DFT results

With r²SCAN, we obtain for Sc on the Sr site in Ba5Sr2Ca5 (#12) (sublattice concentration 1/6) an energy of substitution of 1.14 eV.
With PBEsol, we obtain for Si on the Ge site in Y4Ge2N (#139) (sublattice concentration 1/10) an energy of substitution of 0.36 eV.